Simulation summary

Sc4GeAs3 (Pm-3m) by DFT-r2SCAN → absorption of a small sphere in water (400 to 700 nm) 14 μm²/μm³, absorption of a small sphere in water (700 to 1350 nm) 9.2 μm²/μm³
Sr3Rh7Cu2 (#166) by DFT-r2SCAN → mean Bader charge (Sr) 1.32 e, mean Bader charge (Rh) -0.57 e, mean Bader charge (Cu) 0.01 e
Cu2CdMnS4 (#121) by DFT-r2SCAN → width of hyperbolic range 0.00 eV, mean interband ε2 from 800 to 2500 nm 12
LaY6Ni3 (#36) by DFT-r2SCAN → resistivity times mean free path along worst axis 65.3 ×10⁻¹⁶ Ω m², spin polarisation of current 3 %
Sc2MnPd (#123) by DFT-r2SCAN → site moments (Sc) -0.18 μB, site moments (Mn) 3.86 μB, site moments (Pd) 0.04 μB
Mo12Al3Si (Pmmm) by DFT-r2SCAN → nearest neighbours (Mo–Mo) 2.44 Å, nearest neighbours (Mo–Si) 2.73 Å, nearest neighbours (Mo–Al) 2.76 Å
C19H16FeOS (#1) by r2SCAN+rVV10 → electron mass (at 2° from a) 4.3 m_e, electron mass (at 11° from the normal to the ab plane) 6.8 m_e
Bi2CdIrO8 (#65) by DFT-r2SCAN → states at Fermi level with spin-orbit coupling 0.10 per eV per atom